{"formula": "gaseous GaMe3(AsH3)⁺", "case": "doublet, cation of: (arsine)trimethylgallium", "xc": "ωB97X-D3(BJ)", "zero point energy (ZPE) [eV]": 3.559}
{"formula": "tetragonal Co1 Nb4 Si1", "sg": "P4/mcc", "case": "r2SCAN-relaxed structure", "xc": "r²SCAN + Boltzmann transport with a constant relaxation time", "remark": "this method missed its lab check on Hall coefficients for a constant mean free path; a component's sign depends on the scattering that is assumed", "ordinary low-field Hall coefficient RH for B ∥ a at 295 K (negative for electrons) [×10⁻¹⁰ m³/C]": 2.30, "ordinary weak-field Hall coefficient at 295 K with the field along the c axis (negative for electron-like carriers) [×10⁻¹⁰ m³/C]": 0.417, "ordinary RH at 295 K (low-field limit, directional average, negative if electron-like) [×10⁻¹⁰ m³/C]": 1.67}
{"formula": "single Cu adatom on a pseudomorphic Co monolayer on Cu(100)", "xc": "RPBE", "remark": "the same calculation in r2SCAN+rVV10 missed its lab check on metal adatoms; the added element's arrangement is assumed", "adsorption energy referenced to the isolated gas-phase atom (negative if bound) [eV]": -2.938}
{"formula": "hafnium(IV) oxide", "case": "O recoil, monoclinic baddeleyite structure, axes a < b < c, β = 99°, bonded to 4 Hf, 192-atom cell at 0 K, kicked along [0.99 -1 -0.94], 71° from pointing at a bonded neighbour, on a line that passes 0.1 Å from the O atom 3.6 Å ahead", "xc": "r²SCAN molecular dynamics", "remark": "this method missed its lab check in oxides; may be off, as a trajectory didn't conserve energy well", "threshold displacement energy for any permanent damage [eV]": 13.7, "threshold displacement energy for Frenkel pair formation (not necessarily involving the struck atom) [eV]": 13.7}
{"formula": "the gas-phase dissociative electron attachment e⁻ + GeMe(OH)3 → GeMe(OH)2 + OH⁻", "xc": "B2GP-PLYP-D3(BJ)//ωB97X-D3(BJ)", "remark": "not checked against measurements", "thermodynamic energy threshold E_thr at 0 K [eV]": 2.83}
{"formula": "non-crystalline Ga-Zn oxide with Ga and Zn in a 1:5 molar ratio", "xc": "DD-PBE0", "remark": "a learned potential made the glass; larger cells give narrower gaps", "calculated band gap counting localised tail states as part of the bands [eV]": 3.59}
{"formula": "O⁻ + PtCl⁺ ion-pair channel of gas-phase PtOCl under electron impact", "xc": "ωB97M-V//ωB97X-D3(BJ)", "remark": "not checked against measurements; unsure, as CCSD(T) disagrees; a ground state's spin is unsure; spin-contaminated", "thermodynamic energy threshold E_thr at 0 K [eV]": 11.70}
{"formula": "the gas-phase reaction [GaMe2(NMe2)]2 → 2 GaMe2(NMe2)", "xc": "ωB97M(2)//PBE0-D3(BJ)", "remark": "not checked against measurements", "298 K dissociation enthalpy [kJ mol⁻¹]": 191.3}
{"formula": "amorphous InGaZnO4", "case": "O atom (bonded to 1 In and 2 Zn; 3.14 Å from the defect) at an O vacancy (charge +2; the missing O was bonded to 2 In, 1 Ga and 1 Zn; nearest metals In at 2.3 Å, In at 2.3 Å, Zn at 2.5 Å, Ga at 2.9 Å and Ga at 3.2 Å)", "xc": "HSE06 on r²SCAN geometries", "remark": "such values missed their lab check; a learned potential made the glass", "¹⁷O C_Q [MHz]": 5.50}
{"formula": "C", "sg": "Fd-3m", "case": "Cu on C's site, in its lowest form at each charge", "xc": "DD-r²SCAN", "lowest principal value of the elastic dipole tensor for q = -2, EF = E_VBM (positive = expansive) [eV]": 19.9, "elastic dipole P_mid (intermediate eigenvalue, positive for outward expansion of the crystal), charge -2, EF = VBM [eV]": 32.8, "P1 in the -2 charge state for EF = Ev (elastic dipole principal values ordered P1 ≥ P2 ≥ P3, positive for dilatation of the crystal) [eV]": 32.8}
{"formula": "rutile tin(IV) oxide", "case": "point defect C_{Sn}, neutral, C relaxed off-center, resembling a vacancy-interstitial pair", "xc": "r2SCAN meta-GGA", "distance of the carbon atom from its nominal lattice position [Å]": 1.23}
{"formula": "one Cl atom on free-standing graphene with a six-atom hole (one ring) whose 6 rim atoms each carry one H", "case": "at the TS for diffusion through the layer", "xc": "HSE06-D3(BJ) on r²SCAN+rVV10 geometries", "remark": "the spin state depends on the k-mesh", "net spin moment [μ_B]": 1}
{"formula": "gas-phase dissociative ionization e⁻ + WOCl4(OMe2) → WOCl4 + Me2O⁺ + 2 e⁻", "xc": "r²SCAN-D4//ωB97X-D3(BJ)", "remark": "not checked against measurements", "thermodynamic energy threshold E_thr at 0 K [eV]": 10.13}
{"formula": "interstitial Ru in amorphous La2Si2O7", "case": "charge state q = +4, lowest-energy site per supercell, averaged over supercells", "xc": "r2SCAN meta-GGA", "remark": "a learned potential made the glass", "Bader charge of Ru [e]": 1.78, "net magnetic moment (spin) [μ_B]": 2}
{"formula": "an isolated pair of neutral He and Ni atoms", "case": "lowest electronic state found, head-on collision, by centre-of-mass energy", "xc": "scalar-relativistic Hartree-Fock", "remark": "not checked against measurements", "classical turning point at 1 eV [Å]": 1.878, "classical turning point at 3 eV [Å]": 1.374, "classical turning point at 10 eV [Å]": 1.027, "classical turning point at 30 eV [Å]": 0.774, "classical turning point at 100 eV [Å]": 0.532, "classical turning point at 300 eV [Å]": 0.3622}
{"formula": "gaseous RuO2", "case": "10 Pa in 100 Pa of N2", "xc": "unimolecular rate theory on r²SCAN-D4//PBE0-D3(BJ)", "remark": "the same calculation in ωB97M-V missed its lab check on main-group rates; the fastest channel needs a change of spin, so may be far slower; the program warned about an electronic state; spin-orbit coupling is treated only roughly", "log10 of an upper bound on the summed rates of all one-step unimolecular decomposition channels in s⁻¹ at 100 °C": -62.1, "log10 of an upper bound on the summed rates of all one-step unimolecular decomposition channels in s⁻¹ at 200 °C": -46.9, "log10 of an upper bound on the summed rates of all one-step unimolecular decomposition channels in s⁻¹ at 300 °C": -37.1, "log10 of an upper bound on the summed rates of all one-step unimolecular decomposition channels in s⁻¹ at 400 °C": -30.2}
{"formula": "bare Ag(111)", "case": "etch step HBr(g) → Br (on 3 Ag) + H (on 3 Ag) (HBr breaking its H-Br bond), 1.15 nm² cell", "xc": "transition-state theory on r²SCAN+rVV10", "remark": "not checked against measurements", "log10 k (k in s⁻¹) at 25 °C, starting from the adsorbed state": 10.7, "log10 k (k in s⁻¹) at 250 °C, starting from the adsorbed state": 11.3, "log10 k (k in s⁻¹) at 600 °C, starting from the adsorbed state": 11.7}
{"formula": "polar orthorhombic (Pca21) ZrO2 with Ce on 12.5% of the cation sites", "case": "(111) film at +2% biaxial strain, one quasi-random Zr28Ce4O64 cell", "xc": "DFT-LDA", "remark": "not checked against measurements", "mean static dielectric constant at fixed strain": 30.6, "low-frequency dielectric constant along the growth direction at constant strain": 29.3, "mean optical dielectric constant": 5.80, "εa at fixed strain (static, long axis)": 24.6, "low-frequency dielectric constant along [010], clamped cell": 31.8, "static dielectric constant along the polar c axis at fixed strain": 35.3}
{"formula": "interstitial O in amorphous In-Ga-Zn-O with an In:Ga:Zn atomic ratio of 2:1:3", "case": "at a site where it rests at charge 0 as a peroxide ion, with O bonded to Zn at 1.95 Å, Zn at 2.13 Å, In at 2.24 Å, and O bonded to Zn at 2.02 Å, Ga at 2.16 Å, Zn at 2.47 Å, Fermi level at the conduction band minimum, against ½O2", "xc": "r2SCAN meta-GGA", "remark": "a learned potential made the glass; not checked against measurements, and a related check on crystals missed; one site in one model; includes a lasting rearrangement of the glass", "E_f (q = -2) [eV]": -0.23}
{"formula": "bare TiN(100)", "case": "reaction [C2H3O2]* + Zr(NMe2)4 → NMe2* + [C2H3O2]Zr(NMe2)3* (Zr(NMe2)4 = tetrakis(dimethylamido)zirconium) at a full inhibitor layer of acetic acid (bound by AcOH → C2H3O2* + ½ H2; 5.6 per nm²), 1.78 nm² cell", "xc": "rev-vdW-DF2//r²SCAN+rVV10", "remark": "not checked against measurements; a higher saddle may lie on the way; an unconfirmed saddle", "apparent activation energy relative to the separated reactants [eV]": 1.95}
{"formula": "gas-phase reaction Mo(EtCp)(CO)2(NO) → Mo(EtCp)(CO)2 + NO", "xc": "a collision-limit estimate on ωB97M-V//PBE0-D3(BJ)", "remark": "not checked against measurements; unsure, as CCSD(T) disagrees; a ground state's spin is unsure", "log10 of an upper bound on the high-pressure rate constant in s⁻¹ at 200 °C": -14.3, "log10 of an upper bound on the high-pressure rate constant in s⁻¹ at 300 °C": -8.5, "log10 of an upper bound on the high-pressure rate constant in s⁻¹ at 400 °C": -4.4}
{"formula": "otherwise H-covered 4H-SiC(11-20)", "case": "reaction BH2* → BH* + H* (decomposition of an adsorbed fragment; the group's H moves to a surface C atom that is bonded to its site) at two bonded surface atoms (Si-BH2 and bare C), 1.07 nm² cell", "xc": "r²SCAN+rVV10", "remark": "other bonds change too; the surface rearranged as it relaxed", "ZPE(TS) − ZPE(initial state of the path) [eV]": -0.09}
{"formula": "low-k organosilicate glass (SiCOH) with a 1:3 CH3:Si ratio (Si30C10O55H30 supercell)", "case": "one HCl molecule, most stable site in a single supercell, center 2.93 Å from the nearest unperturbed host atom, shortest guest–host distance d(H–O) = 1.93 Å", "xc": "rev-vdW-DF2 on r²SCAN+rVV10 geometries", "remark": "not checked against measurements; the glass is a bond-switching model", "energy of solution from the gas phase (negative if energetically favourable) [eV]": -0.44}
{"formula": "β-Si3N4(0001) with a mixed termination of Si-H at 6.0 nm⁻² and NH at 6.0 nm⁻²", "case": "reaction Si-H* + SiMe3(NMe2) → Si-NMe2* + SiHMe3 (SiMe3(NMe2) = (dimethylamino)trimethylsilane), 1.50 nm² periodic slab model", "xc": "r²SCAN+rVV10", "remark": "not checked against measurements", "reaction energy to the adsorbed products, relative to the separated reactants [eV]": -0.60, "ΔE, separated reactants → separated products [eV]": -0.19, "desorption energy E_des of the gas-phase product [eV]": 0.41}